DFT results

r²SCAN run on Ir (iridium) in Fm-3m, free-standing 2.32 nm thick (110) film, 17 atomic layers, 300 K, current along [1-10], by projection on atomic spheres finished: relative contribution of atomic layer 7 from the top to the ballistic conductance = 5.8 %, relative contribution of atomic layer 8 from the top to the ballistic conductance = 5.6 %, relative contribution of atomic layer 9 from the top to the ballistic conductance = 5.4 %
LAK on r2SCAN geometries run on a-InGaZnO4 at a low density of 5.53 g/cm³, metal atom (of those within 4 Å) whose 1s level changes most at interstitial H (charge +1) (remark: such values missed their lab check; a learned potential made the glass; some sites aren't minima in HSE06; some sites include a lasting rearrangement of the glass) finished: mean abs(C_Q) of ⁶⁷Zn for 11 sites with Zn as that atom = 27.5 MHz, minimum magnitude of the ⁶⁷Zn quadrupolar coupling constant C_Q over 11 sites where that atom is Zn = 10.9 MHz, maximum absolute nuclear quadrupole coupling constant C_Q of zinc-67 among 11 sites where that atom is zinc = 56.7 MHz, standard deviation (1σ) of the magnitude of the ⁶⁷Zn quadrupolar coupling constant C_Q over 11 Zn sites = 12.4 MHz
HSE run on quartz (silica) in P3_221, interstitial K atom (K_i), net spin 1 μB at charge 0 and 0 μB at charge -1, in a metastable form at charge 0 (remark: one charge is never the lowest (negative U); such energies were too low in their lab check) finished: photon energy of vertical emission on electron capture at charge 0, if radiative = 0.51 eV, vertical photoionization energy for electron emission from charge state -1 = 4.93 eV, photon energy of vertical emission on hole capture at charge -1, if radiative = 2.90 eV, vertical optical ionization energy, hole to the valence band, initial charge state 0 = 7.31 eV
r2SCAN-D4/SMD//B3LYP-D4 with 12 explicit outer waters run on aqueous-phase ligand exchange between [Ge(OH)4] and C3H6O3 yielding [Ge(C3H4O3)(OH)2(H2O)] + H2O, ligand, in any protonation state: L-lactate (remark: not checked against measurements, and ωB97M-V/SMD's mean absolute error on binding constants is 1.8 log units) finished: log K value for the reaction at 25 °C = 5.6
r2SCAN with HSE06 band edges run on diamond-cubic Ge in Fd-3m, W on Ge's site (remark: an unsure finite-size correction; spin-orbit coupling matters here, and is left out; less sure for a partly filled d or f shell; a charge may not be stable; this method missed its lab check) finished: acceptor ionization energy (0/-) = 0.66 eV, (0/-) charge transition level below the CBM = 0.10 eV
RPBE ΔSCF on r2SCAN+rVV10 geometries run on bare Mo(110), surface Mo atom (bonded to 10 Mo, and to O of the adsorbate; level with the adsorbate-free surface's top heavy atom; one of 3 alike) beside intact adsorbed CF3COOH, coverage 0.89 per nm² (remark: its lab check passed, but had no case like this) finished: Mo 3d5/2 binding energy (referenced to the Fermi level, calibrated to one measured line) = 227.83 eV, Mo 3d5/2 chemical shift referenced to the substrate's own Mo 3d5/2 line = -0.07 eV
harmonic transition-state theory on r2SCAN+rVV10//rev-vdW-DF2 run on *CH3C(CH2)CH3 → *CH3C(CH)CH3 + *H over Ru(10-15) (remark: the same calculation in rev-vdW-DF2 missed its lab check on barriers) finished: log10(k_f/s⁻¹) at 200 °C = 7.7, log10(k_f/s⁻¹) at 300 °C = 8.6, log10(k_f/s⁻¹) at 400 °C = 9.2, common logarithm of the rate constant of the back reaction in s⁻¹ per site, at 300 °C and unit coverages = 6.3, log10 of the reactive uptake coefficient per gas-surface collision at T = 300 °C = 0.0
r2SCAN+rVV10//rev-vdW-DF2 run on surface-bound MoCl5 on silicon-terminated Mo3Si(110) (remark: the same calculation in rev-vdW-DF2 missed its lab check on binding energies) finished: G_ads (harmonic), 10 Pa, 200 °C = -2.43 eV, G_ads (harmonic), 10 Pa, 300 °C = -2.13 eV, G_ads (harmonic), 10 Pa, 400 °C = -1.84 eV
r²SCAN run on wurtzite-type Ga0.75Sc0.25N with gadolinium substituted on 2.08% of the cation sites, stress-free, one quasi-random Ga35Sc12GdN48 cell (remark: not checked against measurements) finished: stiffened longitudinal acoustic velocity along c = 7.19 km s⁻¹
optB88-vdW//rev-vdW-DF2 run on the reaction RhCl* → Rh* + Cl* on Rh(211) precovered with 7.5 O per nm², 1.07 nm² cell (remark: the same calculation in rev-vdW-DF2 missed its lab check on clean surfaces' barriers; the layer rearranges into a higher form than its reference, and a lower one may exist; the barrier may be far too high, as the path may not begin at the reactant's lowest pose; the surface itself rearranges) finished: activation energy (E_a) relative to the adsorbed reactant state = 0.67 eV
r2SCAN-D4/SMD//B3LYP-D4 with 12 explicit outer waters run on [Al(H2O)6]^3+ + C4H4O6^2- = [Al(C4H4O6)(H2O)4]^+ + 2 H2O (aqueous), ligand, in any protonation state: L-tartrate (remark: the same calculation in ωB97M-V/SMD missed its lab check; the method's mean absolute error on like measurements is 1.9 log units) finished: lg K for complex formation at 25 °C = 7.2
transition-state theory on optB88-vdW//r2SCAN+rVV10 run on NH2/NH-terminated amorphous Si3N4 (4.3 NH2/nm², 4.3 NH/nm²), reaction N-H* + Hf(NEtMe)4 → N-Hf(NEtMe)3* + HNEtMe (Hf(NEtMe)4 = tetrakis(ethylmethylamido)hafnium) at a full inhibitor layer of acetylacetone (enol) (bound by Hacac + NH2* → C5H7O2* + NH3; 3.4 per nm²), 1.16 nm² cell, gas at 10 Pa (remark: not checked against measurements; from a constrained structure, not a true saddle; its edge-sharing tetrahedra may be unusually reactive; one patch of a glass that a learned potential made; the final products' energy is unknown; the slab has a lower form; with estimated vibrations) finished: log10(net TOF / s⁻¹) at 150 °C, without competing reactions = -84.9, log10(net TOF / s⁻¹) at 250 °C, without competing reactions = -69.7, log10(net TOF / s⁻¹) at 350 °C, without competing reactions = -59.3
r2SCAN+rVV10//rev-vdW-DF2 run on cyclo-CH2CH2CH2CH2CHCH_ads at the Pt(111) surface (remark: the same calculation in rev-vdW-DF2 missed its lab check) finished: surface binding energy of the adsorbate, E_b (negative if bound) = -1.84 eV, formation energy relative to CH4(g) and H2(g) = 4.08 eV
RPBE//rev-vdW-DF2 run on SiHOH adsorbate on the Si termination of hexagonal MoSi2(10-11) (remark: the same calculation in rev-vdW-DF2 missed its lab check) finished: formation energy w.r.t. H2O(g) + SiH4(g) + H2(g) = -1.06 eV
DD-r2SCAN run on 4H-silicon carbide, substitutional Mg on the Si site (Mg_Si), in its lowest form at each charge (remark: not checked against measurements) finished: defect relaxation volume in charge state -2 at E_F = E_VBM = 8.1 Å³, relaxation volume for q = -2, E_F at the CBM = 7.1 Å³, change in formation energy per unit tensile biaxial strain in the (001) plane for charge state -2 with the Fermi level at the valence band maximum = -167 meV/%, strain sensitivity of the charged-state formation energy at the VBM, q = -2, uniaxial tensile stress along [100], signed per unit tensile strain = -67 meV/%
r2SCAN+rVV10 run on Si(100)-(2×1), with one H on each dimer atom, band of the antisymmetric deformation of CH3 bonded to Si (6 modes per cell) at the reacting site after the step Si-H* + SiMe3Cl → Si-SiMe3* + HCl, 1.2 nm² cell (remark: not checked against measurements; this method's intensities are noisy on Si and Ge, and weak ones by twofold or more; the product may have lower forms) finished: integrated IR absorption intensity per cell, polarised along the surface normal = 3.9 km/mol
PBEsol (partly with r2SCAN force constants) + T-matrix and Boltzmann transport run on wurtzite gallium nitride in P6_3mc, substitutional Ti on the Ga site (Ti_Ga), charge +1, no free-carrier scattering, averaged over directions (remark: the same calculation in r2SCAN missed its lab check on dopants that give free carriers; the defect's scattering is probably a little low; from a small supercell, whose images affect the defect strongly) finished: lattice thermal conductivity at 300 K for a defect concentration of 1 × 10¹⁷ cm⁻³ = 224 W/(m K), κ_L at 300 K with 1 × 10¹⁸ defects/cm³ = 223 W/(m K), lattice thermal conductivity κ_l (300 K, 1e19 defects/cm³) = 215 W/(m K), lattice thermal conductivity at 300 K for a defect concentration of 1 × 10²⁰ cm⁻³ = 168 W/(m K), phonon heat conductivity for 1 × 10²¹ defects per cubic centimeter at 300 K = 81.6 W/(m K)
B2GP-PLYP-D3(BJ)//ωB97X-D3(BJ) run on gas-phase dissociative ionization e⁻ + Mo(SiMe3)F5 → Mo(SiMe3)F4 + F⁺ + 2 e⁻ (remark: not checked against measurements; the neutral has a lower form) finished: E_th (thermochemical, 0 K) = 20.98 eV
LAK on r2SCAN geometries run on amorphous In-Zn-O with In:Zn = 1:1, Zn atom (bonded to 4 O; 3.00 Å from the defect) at an O vacancy holding two H (charge +2; as one H on metal and a hydroxyl; the missing O was bonded to 4 In; nearest metals In at 1.9 Å, In at 2.2 Å, In at 2.3 Å, In at 2.3 Å and Zn at 3.5 Å) (remark: such values missed their lab check; a learned potential made the glass) finished: C_Q(⁶⁷Zn) = 34.3 MHz
r²SCAN run on amorphous Ga-Zn-O with Ga:Zn = 1:2, Ga atom (neighbours O at 1.83, 1.86, 1.87 and 1.91 Å; nearest metal Zn at 2.84 Å; 3.62 Å from the defect) at an O vacancy (charge +1; the missing O was bonded to 1 Ga and 2 Zn; nearest metals Zn at 1.6 Å, Ga at 1.8 Å, Zn at 2.4 Å, Ga at 3.2 Å and Zn at 3.4 Å) (remark: a learned potential made the glass; this form is never the stable one in HSE06) finished: s-channel spin population in the atom's projector augmented-wave sphere = -0.001 electrons, p-orbital spin population in the atom's PAW sphere = -0.001 electrons, n_d↑ − n_d↓ in the atom's PAW sphere = 0.000 electrons
rev-vdW-DF2//r2SCAN+rVV10 run on amorphous HfO2 with 6.7 OH/nm², reaction O-H* + HfCp(NMe2)3 → O-Hf(C5H5)(NMe2)2* + HNMe2 (HfCp(NMe2)3 = (cyclopentadienyl)tris(dimethylamido)hafnium) at a full inhibitor layer of acetylacetone (enol) (bound by Hacac + OH* → C5H7O2* + H2O; 3.3 per nm²), less one molecule per cell,, 1.19 nm² cell (remark: not checked against measurements; a surface atom is drawn up, over an unknown barrier; an unconfirmed saddle; one patch of a glass that a learned potential made) finished: energy of the transition state with respect to the separated reactants = 0.90 eV, activation energy E_a referenced to the adsorbed state = 1.54 eV, E_TS(inhibited) − E_TS(uninhibited), each at its best site = 2.30 eV
ωB97M-V without VV10//ωB97X-D3(BJ) run on gaseous AlCl2(NH2), name: amidodichloroaluminium finished: permanent dipole moment = 2.25 D
r2SCAN+rVV10 run on interstitial O inside the layer in free-standing monolayer 2H-MoSe2 (remark: not checked against measurements) finished: defect formation energy in the neutral charge state, with the chemical potential set by O2 gas = 0.06 eV
HSE run on rhombohedral yttrium oxyfluoride, substitutional S on the O site (S_O) finished: shortest S–O bond length, q = +6 = 1.51 Å, distance of the S atom from the lattice site, charge +6 = 1.11 Å, shortest S–O bond length, q = +2 = 1.68 Å, distance of the S atom from the lattice site, charge +2 = 0.22 Å, shortest S–Y bond length, q = 0 = 2.50 Å, distance of the S atom from the lattice site, charge 0 = 0.30 Å
ωB97M-V without VV10//ωB97X-D3(BJ) run on gaseous ReO2F3, name: trifluorodioxorhenium (remark: not checked against measurements) finished: isotropic static electronic polarizability = 6.87 Å³
r2SCAN+rVV10 run on a shorted capacitor of wurtzite Al0.67Sc0.33N (0001) between Al-ended RhAl(001) electrodes, 8 cation planes thick, ordered alloy with zigzag chains of the rarer cation, CsCl-type RhAl strained to fit the film, abrupt single-domain model (remark: not checked against measurements; the electrode is strained by up to 5.3%) finished: out-of-plane zero-field polarization of the structure at the film center, relative to the layered hexagonal phase = 112.8 μC cm⁻², electric displacement field at the center of the film = 116.0 μC cm⁻², perpendicular strain ε_⊥ at the centre of the film, measured from bulk with the same in-plane lattice = 0.8 %
B3LYP-D4/C-PCM run on reaction in which HF, acting with HCl, splits the Si–O bond of Si(CH3)3–OSiH3 (a cluster model of a low-dielectric-constant organosilicate) in water, 3 further explicit waters, etchant at 1 mol/L, its parts already together, direct path with no adduct (remark: this method missed its lab check) finished: increase in Gibbs energy at 25 °C across the pair of points setting the barrier in ωB97M-V = 90.8 kJ mol⁻¹
PBEsol on r2SCAN+rVV10 geometries run on freestanding (-111)-oriented monoclinic Hf0.5Zr0.5O2 (P21/c) thin film with a thickness of 5 cation layers, Hf and Zr in alternate planes, with 1 H2O taken up on each face per 44 Å² cell (remark: the same calculation in r2SCAN+rVV10 missed its lab check) finished: specific surface energy (mean of both faces, relative to the crystal and free H2O at 0 K) = 0.6 J/m², reaction energy per H2O taken up by the bare film (negative if exothermic) = -1.421 eV
B2GP-PLYP-D3(BJ)//ωB97X-D3(BJ) run on gaseous Ru(OMe)2⁺, doublet, cation of: dimethoxoruthenium (remark: a ground state's spin is unsure) finished: electronic energy of the S = 3/2 state relative to the S = 1/2 state = 0.29 eV
HSE06 + Boltzmann transport with a constant mean free path run on Co3HfB2 in P6/mmm, r2SCAN structure (remark: the same calculation in r2SCAN missed its lab check; the lattice has imaginary phonons at 295 K in one or more functionals; so anisotropic that a polycrystal's value can lie far from the mean) finished: 295 K ordinary Hall coeff. (low field, B along a, − for electrons, + for holes) = -0.009 ×10⁻¹⁰ m³/C, low-field ordinary R_H (295 K, H ∥ c) = 2.51 ×10⁻¹⁰ m³/C, ordinary Hall coefficient R_0 in the weak-field limit at 295 K, averaged over directions (negative for electron-like carriers) = 0.829 ×10⁻¹⁰ m³/C
LAK run on FeB-type NiY in Pnma, r2SCAN structure, axes b < c < a finished: ρλ along the a axis at constant λ = 13.5 ×10⁻¹⁶ Ω m², ρλ along the b axis at constant λ = 11.7 ×10⁻¹⁶ Ω m², c-axis ρ₀λ figure of merit in the constant-mean-free-path approximation = 26.8 ×10⁻¹⁶ Ω m², constant-mean-free-path ρλ (harmonic mean over the three principal axes) = 15.3 ×10⁻¹⁶ Ω m²
rev-vdW-DF2 run on As_Ta defect 1.2 Å beneath the Si-terminated (10-12) surface of TaSi2 (remark: metastable, as the impurity lies lower away from the site) finished: vertical position of As above the clean surface's outermost atoms = -0.99 Å, shift of As from its lattice site = 0.59 Å, distance between As and the closest Si atom = 2.65 Å, distance between As and the closest Ta atom = 2.73 Å, As Bader charge = -0.35 e, maximum host-atom displacement Δr_max = 0.79 Å